First-principles data

YFeB (P4/nmm, no. 129), neutral B vacancy defect (VB), 24 atoms/cell; r2SCAN meta-GGA; D(E) averaged from about 0.4 eV below to about 0.4 eV above E_F: 0.737 states/eV per atom; spin polarization near the Fermi level: -20.98 %; total spin moment m_s of the cell: 9.845 μ_B; maximum local spin moment: 1.925 μ_B
Hf2GeSb (P63/mmc), Sn substituting for Ge, 1 in 8; DFT (PBEsol); substitutional energy: 1.26 eV